Simulation summary

Crystal	Space group	System	Functional	Remark	Result
β-Ga2O3(010) slab with a fluorinated surface holding 11.6 F per nm²	-	top Ga atom (originally bonded to 3 F and 2 O) carrying 3 CH3COO (the surface has 3 F fewer), 1.37 nm² supercell	r²SCAN+rVV10	a state may be metastable; the surface is metastable, as it has a lower form	q_Bader(Ga) 2.11 e; combined Bader charge of the ligands -1.91 e; distance the Ga atom is displaced outwards 0.22 Å; shortest Ga–surface bond length 1.88 Å; number of surface atoms still bonded to the Ga atom 3
cubic strontium titanate	Pm-3m	substitutional Ga on the Sr site	r2SCAN	-	gallium Bader net charge at a total defect charge of +1 1.92 e; gallium Bader net charge at a total defect charge of -1 0.78 e
wurtzite InN	P63mc	Ga on In's site	r2SCAN	-	gallium Bader net charge at a total defect charge of 0 1.65 e
a-GaF3	-	top Ga atom (originally bonded to 5 F) carrying 1 acac (the surface has 1 F fewer), 1.39 nm² supercell	r²SCAN+rVV10	one site of one small amorphous model	q_Bader(Ga) 2.16 e; combined Bader charge of the ligands -0.55 e; distance the Ga atom is displaced outwards 0.18 Å; shortest Ga–surface bond length 1.89 Å; number of surface atoms still bonded to the Ga atom 4